Crystal & Symmetry & System & Functional & Remark & Result \\
\hline
LaYRu$_{2}$Zn & Cm & Hf atom occupying an Y lattice site ($\mathrm{Hf_{Y}}$), 1 in 6 & GGA-PBEsol & - & density of states within about 0.4 eV of the Fermi level 0.777 states/eV per atom \\
IrIn$_{2}$BiO$_{8}$ & Cmmm & neutral O self-interstitial ($\mathrm{O_{i}}$), 24-atom cell & GGA-PBEsol & not the ground state; doubtful: the moment doesn't fit the electron count, so bands are partly filled on this k-mesh & density of states within about 0.4 eV of the Fermi level 0.345 states/eV per atom; spin polarisation near the Fermi level 6.95 %; net spin moment of the cell 2.924 μB; largest spin moment on one atom 0.593 μB \\
Y$_{2}$Pt$_{3}$ZnGa$_{4}$ & C222 & Au atom occupying a Pt lattice site ($\mathrm{Au_{Pt}}$) (4-fold site), 1 in 9 & BLYP & - & density of states within about 0.4 eV of the Fermi level 0.501 states/eV per atom \\
Pt$_{6}$Ga$_{8}$Ge & R$\bar{3}$ & - & HSE & - & density of states within about 0.4 eV of the Fermi level 0.177 states/eV per atom \\
Ti$_{4}$Ru$_{5}$Si & P4/mmm & neutral Ru vacancy ($\mathrm{V_{Ru}}$) (site 1 of 3), 40-atom cell & GGA-PBEsol & - & density of states within about 0.4 eV of the Fermi level 0.345 states/eV per atom \\
ZrTiTe4 & P2/m & Co substituting for Ti, 1 in 4 & r²SCAN & - & density of states within about 0.4 eV of the Fermi level 0.334 states/eV per atom \\
Pt$_{2}$Au$_{19}$Cu$_{14}$ & P$\bar{1}$ & middle pair & GGA-PBEsol & - & density of states within about 0.4 eV of the Fermi level 0.312 states/eV per atom; interaction energy of the pair (negative for attraction) 0.021 eV \\
Ti$_{2}$NbB$_{4}$ & Immm & Ta atom occupying a Nb lattice site ($\mathrm{Ta_{Nb}}$), 1 in 5 & HSE & - & density of states within about 0.4 eV of the Fermi level 0.211 states/eV per atom \\
Nb$_{3}$S$_{4}$ & P6$_{3}$/m & Te atom occupying a S lattice site ($\mathrm{Te_{S}}$) (6-fold site), 1 in 16 & HSE12s & - & density of states within about 0.4 eV of the Fermi level 0.327 states/eV per atom \\
Zr$_{2}$V$_{3}$W & R$\bar{3}$m & Nb atom occupying a Zr lattice site ($\mathrm{Nb_{Zr}}$), 25% Nb & MGGAC & - & density of states within about 0.4 eV of the Fermi level 1.337 states/eV per atom \\
MnAl10Au2 & C2/m & far pair & TM & - & density of states within about 0.4 eV of the Fermi level 0.441 states/eV per atom; spin polarisation near the Fermi level -22.52 %; net spin moment of the cell 1.726 μB; largest spin moment on one atom 1.807 μB \\
La$_{3}$In$_{5}$ & Cmcm & - & HSE & - & density of states within about 0.4 eV of the Fermi level 0.567 states/eV per atom \\
Ti$_{5}$In$_{11}$ & P4mm & Hg atom occupying an In lattice site ($\mathrm{Hg_{In}}$) (site 1 of 7), 1 in 22 & r2SCAN+SOC & - & density of states within about 0.4 eV of the Fermi level 0.520 states/eV per atom \\
Hf$_{2}$WSi$_{3}$C$_{6}$ & P3m1 & - & WC & - & density of states within about 0.4 eV of the Fermi level 0.216 states/eV per atom \\
Ti$_{2}$IrRh$_{9}$ & P4/mmm & - & HISS & - & density of states within about 0.4 eV of the Fermi level 0.493 states/eV per atom \\
Co3NiIn12 & Amm2 & - & r²SCAN & doubtful: the average over energy may be far from the value at the Fermi level itself, and can even change the other way & density of states within about 0.4 eV of the Fermi level 0.433 states/eV per atom \\
Y$_{3}$C & Immm & Zr atom occupying an Y lattice site ($\mathrm{Zr_{Y}}$) (site 1 of 2), 1 in 27 & HSE & - & density of states within about 0.4 eV of the Fermi level 0.790 states/eV per atom \\
CuAu-type NbIr & - & Ba atom occupying a Nb lattice site ($\mathrm{Ba_{Nb}}$), 1 in 16 & r²SCAN & - & density of states within about 0.4 eV of the Fermi level 0.761 states/eV per atom \\
Hf$_{3}$Sn$_{2}$Se$_{5}$Te$_{5}$ & P1 & neutral Se vacancy ($\mathrm{V_{Se}}$) (site 5 of 5), 30-atom cell & TM & - & density of states within about 0.4 eV of the Fermi level 0.327 states/eV per atom \\
Ti5Si3 & P63/mcm & Ru substituting for Ti (15-fold site), 1 in 20 & optB86b-vdW & - & density of states within about 0.4 eV of the Fermi level 0.773 states/eV per atom \\
Pd$_{9}$AuSn$_{2}$ & P4/mmm & - & MS1 & - & density of states within about 0.4 eV of the Fermi level 0.809 states/eV per atom \\
Hf5Te4 & I4/m & Re substituting for Hf (12-fold site), 1 in 15 & GGA-PBEsol & - & density of states within about 0.4 eV of the Fermi level 0.555 states/eV per atom \\
Mg$_{4}$Pt$_{5}$Al & P4/mmm & - & GGA-PBEsol & - & density of states within about 0.4 eV of the Fermi level 0.246 states/eV per atom \\
CaMg$_{4}$Au$_{2}$ & P4$_{2}$/mnm & - & HSE & - & density of states within about 0.4 eV of the Fermi level 0.353 states/eV per atom \\